Calculated properties

PBEsol ΔSCF on r²SCAN+rVV10 geometries predicts that a surface Co atom (bonded to 9 Co, and to Cl and Hf of the adsorbate; 0.1 Å above the adsorbate-free surface's top heavy atom; one of 2 alike) beside intact adsorbed HfCp2Cl2 on adsorbate-free Co(0001) (at a coverage of 1.19/nm²) (remark: its lab check passed, but had no case like this; its calibration, in a metal, may not carry over; about the mean of a spin-split line) has a Co 2p3/2 binding energy (referenced to the Fermi level, calibrated to one measured line) of 778.13 eV.